With PBE0, we obtain for monoclinic AsGa₂In₂P₂Sb (No. 8) (remark: doubtful: it includes the strain energy of another functional's geometry) a ΔE relative to the Pm ordered structure (62% unlike pairs) of 18.05 meV per atom.